the YCu18Sc17O36(10-10) surface (No. 164) was studied in r²SCAN, where its ionisation energy equals 4.9 eV.
the LaYO3(1 1 1) surface (No. 73) was studied in r²SCAN, where its ionisation energy equals 5.1 eV.